Calculated properties

formula & symmetry & functional & result & experimental value \\
\hline
Cr2CClF & P2/m & r2SCAN+rVV10 & net magnetic moment 0.00 μB/atom & - \\
lithium silver telluride (LiAg₃Te₂) & P2₁, no. 4 & r2SCAN+rVV10 & volume 22.3 Å³/atom & - \\
Sr(OH)Cl·H₂O & Cm, no. 8 & r2SCAN+rVV10 & net magnetic moment 0.00 μB/atom & - \\
lanthanum copper iron oxide (La₂CuFeO₆) & P2₁/c, no. 14 & r2SCAN+U & formation energy -2.60 eV/atom & - \\
orthorhombic CaHfO3 & Pnma & r2SCAN & electronic permittivity by r2SCAN 4.09 & - \\
KV2F7 & I4/mmm & r2SCAN+U & largest atomic moment 1.42 μB; magnetisation 0.00 T; lead of parallel spins over the best other order -9 meV per magnetic atom & - \\
yttrium rhodium germanide (YRhGe₂) & Immm, no. 71 & r2SCAN & bulk modulus 122 GPa; shear modulus 54 GPa; Young's modulus 142 GPa & - \\
BHO₂ & Cc, no. 9 & PBE0 & formation energy -1.90 eV/atom & BHO2 (phase not stated): formation enthalpy -794.25 kJ/mol (298.15 K) \\